Cs$_{2}$AuAs (Cmcm), neutral Cs vacancy (VCs), simulation box of 32 atoms
functional: DD-RSH-CAM
remark: doubtful
net spin moment of the cell: 1 μB

CaCu$_{3}$S$_{3}$ (R$\bar{3}$), Sr at the Ca position (SrCa), 1/8 substitution
functional: r2SCAN meta-GGA
lattice constant a: 6.612 Å
lattice constant c: 20.02 Å
mean distance from the doped site to its 6 nearest neighbours: 2.905 Å
change in volume per atom: 0.935 %

Sb$_{2}$Se$_{2}$Te (R$\bar{3}$m), P at the Sb position (PSb), 1/14 substitution
functional: r2SCAN meta-GGA
remark: doubtful: it includes the strain energy of another functional's geometry
substitution energy: 0.62 eV

InBiO$_{4}$ (P2/c), Ga at the In position (GaIn), 1/4 substitution
functional: MACE-MPA-0+D3(BJ) (machine-learned potential)
substitution energy: -0.24 eV

HgZn$_{2}$Se$_{2}$Te (P3m1)
functional: HISS
mean electron mass: 0.10 electron masses

Rb4Hg2O (C2/m), (110) surface, 4.1 Å film
functional: HSE06 hybrid DFT
remark: doubtful: it includes the strain energy of another functional's geometry
surface energy: 0.16 J/m²

SrMg$_{6}$Ge$_{2}$ (P4/mmm), Bi at the Ge position (BiGe), 1/8 substitution
functional: PBEsol+D3(BJ)
remark: doubtful: it includes the strain energy of another functional's geometry
substitution energy: 0.34 eV

La$_{3}$ScNi$_{8}$ (Cm), neutral La vacancy (VLa) (next to 1 La, 12 Ni and 3 Sc), simulation box of 36 atoms
functional: r2SCAN meta-GGA
mean outward shift of the defect site's first shell of neighbours: -0.179 Å
largest shift of a host atom: 0.924 Å